Calculated properties

At the r2SCAN meta-GGA level, Sn3Ru4Sc (space group No. 139) shows a mean Bader charge (Sc) of 1.56 e, a mean Bader charge (Ru) of -0.81 e and a mean Bader charge (Sn) of 0.56 e. According to r2SCAN+U+rVV10, TlCrSnBr6 (space group P312) has a mean Bader charge (Tl) of 0.73 e, a mean Bader charge (Cr) of 1.50 e, a mean Bader charge (Sn) of 1.21 e and a mean Bader charge (Br) of -0.57 e. At the r2SCAN meta-GGA level, MnCr2B2 (space group No. 127) shows a mean Bader charge (Cr) of 0.78 e, a mean Bader charge (Mn) of 0.38 e and a mean Bader charge (B) of -0.97 e. According to r2SCAN meta-GGA, Si-III has a mean Bader charge (Si) of 0.00 e. According to r2SCAN+rVV10, Ag6Tl4S5 (space group No. 157) has a mean Bader charge (Tl) of 0.55 e, a mean Bader charge (Ag) of 0.28 e and a mean Bader charge (S) of -0.77 e. At the r2SCAN meta-GGA level, Ta2Sr6O11 (space group No. 1) shows a mean Bader charge (Sr) of 1.60 e, a mean Bader charge (Ta) of 2.91 e and a mean Bader charge (O) of -1.40 e. According to r2SCAN+U, TiMg30CuO32 (space group No. 123) has a mean Bader charge (Cu) of 0.66 e, a mean Bader charge (Mg) of 1.74 e, a mean Bader charge (Ti) of 1.97 e and a mean Bader charge (O) of -1.72 e. According to r2SCAN meta-GGA, AlAuAgMg (space group No. 216) has a mean Bader charge (Mg) of 1.63 e, a mean Bader charge (Ag) of -0.85 e, a mean Bader charge (Au) of -2.04 e and a mean Bader charge (Al) of 1.26 e. At the r2SCAN+rVV10 level, Al3Te4 (space group No. 166) shows a mean Bader charge (Al) of 1.68 e and a mean Bader charge (Te) of -1.26 e. At the r2SCAN+rVV10 level, VCr2Na2Te6 (space group No. 12) shows a mean Bader charge (Na) of 0.84 e, a mean Bader charge (Cr) of 1.01 e, a mean Bader charge (V) of 1.20 e and a mean Bader charge (Te) of -0.82 e. According to r2SCAN meta-GGA, Dy2Ni2Sn (space group P4/mbm) has a mean Bader charge (Dy) of 1.44 e, a mean Bader charge (Ni) of -1.02 e and a mean Bader charge (Sn) of -0.83 e. At the r2SCAN meta-GGA level, RuIrO4 (space group Cmmm) shows a mean Bader charge (Ru) of 1.85 e, a mean Bader charge (Ir) of 1.87 e and a mean Bader charge (O) of -0.93 e. According to r2SCAN meta-GGA, Pt4La2Ge3As (space group No. 115) has a mean Bader charge (La) of 1.66 e, a mean Bader charge (Pt) of -1.02 e, a mean Bader charge (Ge) of 0.27 e and a mean Bader charge (As) of -0.07 e. At the r2SCAN meta-GGA level, CsAmS2O8 (space group No. 147) shows a mean Bader charge (Cs) of 0.93 e, a mean Bader charge (Am) of 2.29 e, a mean Bader charge (S) of 4.09 e and a mean Bader charge (O) of -1.43 e. At the r2SCAN+U level, RhNiBiO6 (space group No. 102) shows a mean Bader charge (Bi) of 2.56 e, a mean Bader charge (Ni) of 1.44 e, a mean Bader charge (Rh) of 1.88 e and a mean Bader charge (O) of -0.98 e. At the r2SCAN meta-GGA level, GaScY2O (space group No. 123) shows a mean Bader charge (Y) of 1.36 e, a mean Bader charge (Sc) of 1.21 e, a mean Bader charge (Ga) of -2.32 e and a mean Bader charge (O) of -1.61 e. According to r2SCAN meta-GGA, PdRh4Ta3 (space group No. 51) has a mean Bader charge (Ta) of 1.24 e, a mean Bader charge (Rh) of -0.81 e and a mean Bader charge (Pd) of -0.48 e. At the r2SCAN meta-GGA level, MnAgZn4 (space group P4/mmm) shows a mean Bader charge (Mn) of 0.44 e, a mean Bader charge (Ag) of -0.22 e and a mean Bader charge (Zn) of -0.05 e. According to r2SCAN+rVV10, SnY6P2Te3 (space group No. 12) has a mean Bader charge (Y) of 1.73 e, a mean Bader charge (Sn) of -1.96 e, a mean Bader charge (P) of -2.07 e and a mean Bader charge (Te) of -1.43 e. According to r2SCAN+rVV10, ZrU2Tl2Se6 (space group No. 12) has a mean Bader charge (Tl) of 0.59 e, a mean Bader charge (U) of 1.83 e, a mean Bader charge (Zr) of 1.96 e and a mean Bader charge (Se) of -1.13 e. At the r2SCAN+rVV10 level, C8H12N2O5 (space group No. 2) shows a mean Bader charge (C) of 0.86 e, a mean Bader charge (H) of 0.15 e, a mean Bader charge (O) of -1.21 e and a mean Bader charge (N) of -1.30 e. At the r2SCAN meta-GGA level, Ba5Ta4O15 (space group P-3m1) shows a mean Bader charge (Ba) of 1.61 e, a mean Bader charge (Ta) of 2.93 e and a mean Bader charge (O) of -1.32 e. At the r2SCAN meta-GGA level, Pr2ReC2 (space group Pnma) shows a mean Bader charge (Pr) of 1.51 e, a mean Bader charge (Re) of 0.19 e and a mean Bader charge (C) of -1.61 e. According to r2SCAN meta-GGA, InCu2La (space group No. 51) has a mean Bader charge (La) of 1.35 e, a mean Bader charge (Cu) of -0.39 e and a mean Bader charge (In) of -0.58 e.